Simulation summary

At the r²SCAN+rVV10 on r²SCAN geometries level, cleavage through a sheet of Nb on Ti sites in the (100) plane of TiN [Fm-3m] (2.79 Nb per nm² or 1 per 4 primitive cells of the plane, neutral cell, cut between atomic planes 2.12 Å apart, with Ti and N outermost on both sides) (remark: not checked against measurements) shows a change in the work of rigid separation from the pure host value, per niobium atom of 0.01 eV, a critical stress σc for rigid cleavage, estimated at the r²SCAN peak-stress opening of 34.4 GPa and an estimated change in peak cohesive stress (σ_max − σ_max,pure)/σ_max,pure at the r2SCAN peak-traction opening of 1.4 %.